Calculated properties

Within HSE, an Ag_Ga center in zinc-blende GaAs (lowest formation energy configuration for each q) (remark: it may have changed its form) is found to have a transition level above the valence band top at +1% strain under uniaxial stress along [110] in the most favourable orientation (0/-1) of 0.264 eV.